Simulation summary

At the MACE-MPA-0 (machine-learned potential) level, VRuPtAu in No. 47 (+1.5% (100) biaxial strain) shows an energy relative to the unstrained structure of 6.266 meV/atom and a mean in-plane stress σ_∥ (positive = tensile) of 4.272 GPa. At the MACE-MPA-0 (machine-learned potential) level, MgYIr2Ga2 in No. 164 shows a lowest Γ-point phonon frequency excluding acoustic modes (imaginary reported as negative) of 40.68 1/cm. According to DFT (r2SCAN), MgSc3Ag2 in P4/mmm (on the lattice of MgSc3Pd2) has a density of states within about 0.2 eV of the Fermi energy of 0.822 states/eV per atom. According to DD-r²SCANH, BeZn4SSe4 in No. 160 has a calculated E_gap of 3.25 eV. At the DFT (LDA) level, HfZr3O in No. 221 (remark: without LO-TO splitting) shows a top zone-centre optical mode of 490 1/cm. At the MACE-MPA-0 (machine-learned potential) level, ZrNbVN3 in No. 182 shows a formation enthalpy of -1.03 eV per atom. At the hybrid DFT (HSE06) level, D022 TaAl3 in No. 139 (+2% (001) biaxial strain) shows a lowest Γ-point phonon frequency excluding acoustic modes (imaginary reported as negative) of 160.9 1/cm. According to DFT (LDA), La2YF3At6 in Cm has a directional harmonic mean hole mass ⟨1/m_h*⟩⁻¹ of 0.468 m₀. At the DFT (r2SCAN) level, Cd2PbZnSTe3 in No. 38 shows a lowest Γ-point phonon frequency excluding acoustic modes (imaginary reported as negative) of -30.40 1/cm. According to DFT (r2SCAN), VPd7 in No. 139 (ε_[110] = -1%, uniaxial) has a lowest Γ-point phonon frequency excluding acoustic modes (imaginary reported as negative) of 102.9 1/cm. At the DFT (r2SCAN) level, Rb4ZnAs2 in No. 166 shows a CBM effective mass of 0.26 m₀. According to optB86b-vdW, V3C in No. 63 (remark: doubtful: it includes the strain energy of another functional's geometry) has a formation enthalpy of -0.39 eV per atom. According to DFT (r2SCAN), Nb4Ru in No. 166 has a ρ of 9.251 g/cm³, a mean NN distance of 2.760 Å, a cell parameter a of 4.591 Å, a unit-cell parameter c of 13.95 Å and an average distance between Nb and its 4 nearest neighbours of 2.783 Å. At the MACE-MPA-0 (machine-learned potential) level, TiIrCuGa in No. 216 (remark: without LO-TO splitting) shows a top zone-centre optical mode of 214 1/cm. At the MACE-MPA-0 (machine-learned potential) level, NbMoRhAl5 in Pmm2 shows a compression modulus of 155 GPa. At the DFT (PBEsol) level, Ba2C2Te in C2/m shows a compression modulus of 35 GPa. At the DFT (r2SCAN) level, GeC in Ama2 shows a cell volume per atom of 16.1 Å³/atom. According to DD-PBE0, CaTlSCl in No. 160 has a calculated direct gap E_g,dir of 4.365 eV. According to DFT (r2SCAN), TaTi2Mo5 in No. 139 has an intrinsic resistivity at 300 K of 12.6 uOhm cm. At the BLYP level, RuCuP in F-43m (remark: without LO-TO splitting) shows a top zone-centre optical mode of 317 1/cm. According to Hartree-Fock, SnTaNbO6 in Cm (+1% biaxial strain in the (001) plane, other dimensions held) (remark: doubtful: it relaxed to a cell whose proportions differ from the given one's by over 8%) has an energy relative to the unstrained structure of 2.206 meV/atom and a mean in-plane stress σ_∥ (positive = tensile) of 2.046 GPa. At the DFT (r2SCAN) level, B3PAsSb in No. 156 (under biaxial strain of -2.25% in the (0001) plane, other dimensions fixed) shows a mean NN distance of 2.020 Å, a shortest center-to-vertex distance in the P coordination polyhedron of 1.912 Å and a maximum distance from P to its first-shell neighbors of 2.038 Å. At the DFT (r2SCAN) level, Cs2RbInF6 in No. 148 shows a formation enthalpy of -3.00 eV per atom. At the DFT (LDA) level, chi-WCo3 (-3% [0001] uniaxial strain, lateral dimensions fixed) shows a magnetization M of 0.00 Bohr magnetons per atom.